{"compound": "Ba2La2AsP", "space_group": "Imma", "method": "GGA-PBEsol", "remark": "without LO-TO splitting", "ω_max(Γ) [cm^-1]": 197}